Computed values

PBEsol gives a (100) film of Ta$_2$WMo$_6$ (slab thickness of about 12 Å, indexed in the ordered cell, Mo atoms nearest the surface replaced with Nb) a WF of 3.7 eV.
PBEsol gives the (11-20) surface of LaScNi2Si2 (space group P-3m1) (8.2 Å film) a surface energy σ of 1.7 J/m^2.